At the HSE06-D3(BJ)//r²SCAN+rVV10 level, the etch step (*O)3Si(OH) + HF(g) + H2O(g) → (*O)2SiF(OH) + *OH + H2O(g) (HF breaking the Si-O back bond, with H2O as the proton's relay) on SiO$_2$(101) (α-cristobalite) with a surface hydroxyl density of 4.9 nm⁻² in the form of single silanols (lateral cell area of 1.63 nm²) (remark: not checked against measurements; a better way to the gas may need less) shows a product desorption energy of 0.48 eV.